First-principles data

With PBEsol ΔSCF on r2SCAN+rVV10 geometries, we obtain for a surface Al atom (bonded to 3 N and F; 1.8 Å below the adsorbate-free surface's top heavy atom) beside intact adsorbed HF on AlN(0001) with a 3:4 ratio of adsorbed F to top-layer Al (at a coverage of 1.00/nm²) (remark: its lab check passed, but had no case like this; the slab has an unscreened polarization field; partly dissociated, with a bond stretched by over 18%; the slab's own field lowers the top's lines by roughly 0.55 eV against the substrate's; its calibration, in a metal, may not carry over; a bond of the surface opens) a core-level Al 2p3/2 binding energy (from the vacuum level of the adsorbate-free surface, calibrated to one measured line) of 80.81 eV.